Simulation summary

1. Cl impurity at the Sigma 3 (112) symmetric tilt boundary about [1-10] in bcc Mo, one solute atom per 0.73 nm²: RPBE (remark: only its sign in r2SCAN was checked against measurements) ΔW_sep per solute atom (Rice-Wang), solute at the most stable site of either fracture surface, negative for embrittlement -5.77 eV